DFT results

At the r2SCAN meta-GGA level, ZrVMo14 in Cmmm shows an interband ε2 (0.5 eV) of 50, an interband ε2 (0.75 eV) of 33, an interband ε2 (1 eV) of 34, an interband ε2 (1.25 eV) of 37, an interband ε2 (1.5 eV) of 34 and an interband ε2 (2 eV) of 30.
According to r2SCAN meta-GGA, Ru₂Rh in C2/m has an interband ε2 (0.5 eV) of 122, an interband ε2 (0.75 eV) of 91, an interband ε2 (1 eV) of 67, an interband ε2 (1.25 eV) of 55, an interband ε2 (1.5 eV) of 53 and an interband ε2 (2 eV) of 52.
At the r2SCAN meta-GGA level, RuRhGa₂ in Fm-3m shows an interband ε2 (0.5 eV) of 22, an interband ε2 (0.75 eV) of 12, an interband ε2 (1 eV) of 8.9, an interband ε2 (1.25 eV) of 8.0, an interband ε2 (1.5 eV) of 8.1 and an interband ε2 (2 eV) of 12.
According to r2SCAN meta-GGA, AlB2-type VB2 in P6/mmm has an interband ε2 (3 eV) of 12 and an interband ε2 (5 eV) of 7.6.
At the r2SCAN meta-GGA level, NaPd₃Ge₂ in Imma shows an interband ε2 (3 eV) of 11 and an interband ε2 (5 eV) of 6.1.
At the r2SCAN meta-GGA level, Ba₂Mg₆Al₃ in P-62m shows an interband ε2 (3 eV) of 10 and an interband ε2 (5 eV) of 2.4.
At the r2SCAN meta-GGA level, LaAg₆Al₂ in P4/mmm shows an interband ε2 (3 eV) of 5.0 and an interband ε2 (5 eV) of 6.7.
At the r2SCAN meta-GGA level, ScMgRhGa in F-43m shows an interband ε2 (0.5 eV) of 50, an interband ε2 (0.75 eV) of 65, an interband ε2 (1 eV) of 27, an interband ε2 (1.25 eV) of 13, an interband ε2 (1.5 eV) of 7.6 and an interband ε2 (2 eV) of 5.6.
According to r2SCAN+rVV10, SrY₃Se₄ in Cmmm has an interband ε2 (3 eV) of 0.80 and an interband ε2 (5 eV) of 6.1.
At the r2SCAN meta-GGA level, Au₆Ga₂Al in C2/m shows an interband ε2 (0.5 eV) of 64, an interband ε2 (0.75 eV) of 62, an interband ε2 (1 eV) of 52, an interband ε2 (1.25 eV) of 42, an interband ε2 (1.5 eV) of 32 and an interband ε2 (2 eV) of 17.
At the r2SCAN meta-GGA level, Y₃CoC₄ in P-1 shows an interband ε2 (3 eV) of 8.6 and an interband ε2 (5 eV) of 4.9.
At the r2SCAN+rVV10 level, Y₈SiTe₄Se₃ in R-3m shows an interband ε2 (0.5 eV) of 51, an interband ε2 (0.75 eV) of 18, an interband ε2 (1 eV) of 6.9, an interband ε2 (1.25 eV) of 8.2, an interband ε2 (1.5 eV) of 13 and an interband ε2 (2 eV) of 6.4.
According to r2SCAN meta-GGA, Ca₂RhIrN₂ in Pmmm has an interband ε2 (3 eV) of 11 and an interband ε2 (5 eV) of 3.9.
According to r2SCAN meta-GGA, Y₄Al₅Si₂ in P2/m has an interband ε2 (0.5 eV) of 63, an interband ε2 (0.75 eV) of 40, an interband ε2 (1 eV) of 34, an interband ε2 (1.25 eV) of 27, an interband ε2 (1.5 eV) of 20 and an interband ε2 (2 eV) of 20.
At the r2SCAN meta-GGA level, Mg3Cu2AgIn3 in P-62m shows an interband ε2 (0.5 eV) of 148, an interband ε2 (0.75 eV) of 73, an interband ε2 (1 eV) of 48, an interband ε2 (1.25 eV) of 28, an interband ε2 (1.5 eV) of 23 and an interband ε2 (2 eV) of 27.
At the r2SCAN meta-GGA level, Ti₄Zn₂In₅ in P2/m shows an interband ε2 (0.5 eV) of 52, an interband ε2 (0.75 eV) of 41, an interband ε2 (1 eV) of 38, an interband ε2 (1.25 eV) of 31, an interband ε2 (1.5 eV) of 26 and an interband ε2 (2 eV) of 19.
According to r2SCAN meta-GGA, LaRh₂Zn₃ in P6/mmm has an interband ε2 (0.5 eV) of 45, an interband ε2 (0.75 eV) of 44, an interband ε2 (1 eV) of 47, an interband ε2 (1.25 eV) of 30, an interband ε2 (1.5 eV) of 24 and an interband ε2 (2 eV) of 15.
According to r2SCAN meta-GGA, Zr₃Rh₄Ge₄ in Immm has an interband ε2 (0.5 eV) of 42, an interband ε2 (0.75 eV) of 24, an interband ε2 (1 eV) of 19, an interband ε2 (1.25 eV) of 28, an interband ε2 (1.5 eV) of 28 and an interband ε2 (2 eV) of 24.
According to r2SCAN meta-GGA, Mg₁₂InGa₆ in R-3 has an interband ε2 (3 eV) of 6.6 and an interband ε2 (5 eV) of 1.4.
At the r2SCAN meta-GGA level, La2CuAg in Pmc21 shows an interband ε2 (3 eV) of 6.6 and an interband ε2 (5 eV) of 4.3.
According to r2SCAN meta-GGA, Ni₁₂GaB₅ in Immm has an interband ε2 (0.5 eV) of 117, an interband ε2 (0.75 eV) of 84, an interband ε2 (1 eV) of 49, an interband ε2 (1.25 eV) of 33, an interband ε2 (1.5 eV) of 28 and an interband ε2 (2 eV) of 21.
According to r2SCAN meta-GGA, Pd₃Cd₂In in Cmmm has an interband ε2 (0.5 eV) of 44, an interband ε2 (0.75 eV) of 12, an interband ε2 (1 eV) of 5.3, an interband ε2 (1.25 eV) of 3.0, an interband ε2 (1.5 eV) of 2.1 and an interband ε2 (2 eV) of 4.0.
According to r2SCAN meta-GGA, Fe₆GeSi in P4/mmm has an interband ε2 (0.5 eV) of 49, an interband ε2 (0.75 eV) of 35, an interband ε2 (1 eV) of 26, an interband ε2 (1.25 eV) of 25, an interband ε2 (1.5 eV) of 26 and an interband ε2 (2 eV) of 24.
According to r2SCAN+rVV10, PdPtTe₃ in R-3m has an interband ε2 (3 eV) of 9.1 and an interband ε2 (5 eV) of 6.3.
At the r2SCAN meta-GGA level, Ti₄ZnInO₂ in P-6m2 shows an interband ε2 (3 eV) of 11 and an interband ε2 (5 eV) of 10.
At the r2SCAN meta-GGA level, SrIrCuGe2 in I-4m2 shows an interband ε2 (0.5 eV) of 45, an interband ε2 (0.75 eV) of 36, an interband ε2 (1 eV) of 23, an interband ε2 (1.25 eV) of 16, an interband ε2 (1.5 eV) of 9.1 and an interband ε2 (2 eV) of 4.8.
At the r2SCAN meta-GGA level, MgZn₁₇In in R3m shows an interband ε2 (3 eV) of 8.3 and an interband ε2 (5 eV) of 1.8.
At the r2SCAN meta-GGA level, YRuGa₃ in Pm-3m shows an interband ε2 (0.5 eV) of 43, an interband ε2 (0.75 eV) of 24, an interband ε2 (1 eV) of 16, an interband ε2 (1.25 eV) of 18, an interband ε2 (1.5 eV) of 23 and an interband ε2 (2 eV) of 23.
At the r2SCAN meta-GGA level, SrIrAgGe in P4/nmm shows an interband ε2 (3 eV) of 6.5 and an interband ε2 (5 eV) of 4.6.
According to r2SCAN meta-GGA, La₂NiAl₇ in I4₁md has an interband ε2 (0.5 eV) of 79, an interband ε2 (0.75 eV) of 49, an interband ε2 (1 eV) of 45, an interband ε2 (1.25 eV) of 37, an interband ε2 (1.5 eV) of 33 and an interband ε2 (2 eV) of 25.
According to r2SCAN meta-GGA, RhIr₂Pt in R3m has an interband ε2 (0.5 eV) of 228, an interband ε2 (0.75 eV) of 130, an interband ε2 (1 eV) of 68, an interband ε2 (1.25 eV) of 48, an interband ε2 (1.5 eV) of 38 and an interband ε2 (2 eV) of 31.
According to r2SCAN meta-GGA, Ca2IrSn2 in C2/m has an interband ε2 (3 eV) of 8.9 and an interband ε2 (5 eV) of 6.6.